Simulation summary

Formula; Symmetry; Case; Theory; Result
SSb₄SeTe₄; C2/m; 2D slab, 2-layer-thick film; r2SCAN+D3(BJ); electron affinity χ 4.23 eV
Fe7Co4Ni3; P4/mmm; -; PBE; formation enthalpy -0.01 eV per atom
InGa3Se3S; P3m1; neutral Se vacancy (site 3 of 3), 32-atom cell, from the pure elements; MACE-MPA-0+D3(BJ) (machine-learned potential); E_form 2.94 eV
B₂NP; R3m; (11-20)-oriented surface, 5.8-Å-thick slab; PBEsol; ionization potential 5.36 eV